1. IrAl<sub>1.5</sub>Mg<sub>1.5</sub> (space group P6<sub>3</sub>/mmc), random mixed crystal: DFT (r2SCAN) ΔH<sub>mix</sub> -45.2 meV atom⁻¹, regular-solution interaction parameter -0.241 eV per shared site, ρ 6.67 g cm⁻³, excess volume relative to Vegard's law -0.2 %
2. Ag<sub>0.633</sub>Cu<sub>0.367</sub>AlO<sub>2</sub> (space group R-3m), random mixed crystal: DFT (r2SCAN) ΔH<sub>mix</sub> 12.4 meV atom⁻¹, regular-solution interaction parameter 0.213 eV per shared site, ρ 5.90 g cm⁻³, excess volume relative to Vegard's law -0.1 %
3. LiNb<sub>0.625</sub>Ta<sub>0.375</sub>O<sub>3</sub> (space group R3c), random mixed crystal: DFT (r2SCAN) ΔH<sub>mix</sub> 1.1 meV atom⁻¹, regular-solution interaction parameter 0.024 eV per shared site, ρ 5.69 g cm⁻³, excess volume relative to Vegard's law 0.0 %
4. CdTeS (S content 25.7%) (space group F-43m), random mixed crystal: r2SCAN+rVV10 ΔH<sub>mix</sub> 19.4 meV atom⁻¹, regular-solution interaction parameter 0.203 eV per shared site, ρ 5.62 g cm⁻³, excess volume relative to Vegard's law -0.5 %
5. Bi<sub>2</sub>O<sub>2</sub>Te<sub>0.125</sub>Se<sub>0.875</sub> (space group I4/mmm), random mixed crystal: DFT (r2SCAN) ΔH<sub>mix</sub> 3.1 meV atom⁻¹, regular-solution interaction parameter 0.142 eV per shared site, ρ 9.43 g cm⁻³, excess volume relative to Vegard's law 0.1 %
6. CoAlGa (Ga content 26.7%) (space group Pm-3m), random mixed crystal: DFT (r2SCAN) ΔH<sub>mix</sub> -0.6 meV atom⁻¹, regular-solution interaction parameter -0.006 eV per shared site, net spin magnetic moment per atom 0.00 Bohr magnetons per atom, ρ 7.06 g cm⁻³, excess volume relative to Vegard's law 0.1 %
7. Bi<sub>12</sub>Ti<sub>0.333</sub>Sn<sub>0.667</sub>O<sub>20</sub> (space group I23), random mixed crystal: DFT (r2SCAN) ΔH<sub>mix</sub> 0.0 meV atom⁻¹, regular-solution interaction parameter 0.003 eV per shared site, ρ 9.03 g cm⁻³, excess volume relative to Vegard's law 0.0 %
8. Sn<sub>0.75</sub>Mn<sub>0.25</sub>S (space group Pnma), random mixed crystal: r2SCAN+rVV10 (remark: The cell didn't keep the structure that is given, since its atoms moved up to 1.4 Å from their sites, so its values are those of a distorted form) ΔH<sub>mix</sub> 84.5 meV atom⁻¹, regular-solution interaction parameter 0.901 eV per shared site, net spin magnetic moment per atom 0.00 Bohr magnetons per atom, ρ 4.77 g cm⁻³, excess volume relative to Vegard's law 4.3 %